Simulation summary

BiCuW₂O₈ in C2/c, Nb replacing W / the study of a defect (r2SCAN, against HSE06's band edges, with one trapped carrier's self-interaction removed) / acceptor-related emission peak energy 1.53 eV / defect capture barrier E_b (classical) 0.85 eV